Within LAK, PbP [P-3m1] is found to have a mean Fermi velocity of 7.663 10⁵ m/s.
In<sub>3</sub>BiTe<sub>6</sub> [R3m] was studied in r2SCAN+rVV10, where its density of states within about 0.2 eV of the Fermi level equals 0.234 states/eV per atom.
Within HSE06 hybrid DFT, NaLuO2 [P63/mmc] is found to have a computed band gap of 5.17 eV.
Within r2SCAN meta-GGA, La5Ag [P4/mmm] (+2% biaxial strain in the (110) plane) is found to have a density of states within about 0.2 eV of the Fermi level of 1.471 states/eV per atom, an energy relative to the unstrained cell of 2.960 meV/atom and a mean in-plane stress, positive in tension of 0.617 GPa.
Fe3Co4Ge [P4/mmm] was studied in r2SCAN+rVV10, where its volume equals 11.5 Å³/atom.
BaZn3Si [R3m] (on the lattice of BaAu3Si) was studied in HSE12s, where its computed band gap equals 0.00 eV.
Within DFT (PBEsol), MgNaBN<sub>2</sub> [I-4m2] is found to have a static dielectric constant of 6.0.
Within DFT (PBEsol), AlWS<sub>4</sub> [Cmmm] (+3.6% shear strain between [100] and [001]) is found to have a density of states within about 0.2 eV of the Fermi level of 0.600 states/eV per atom, an energy relative to the unstrained cell of 5.105 meV/atom and a shear stress of 2.419 GPa.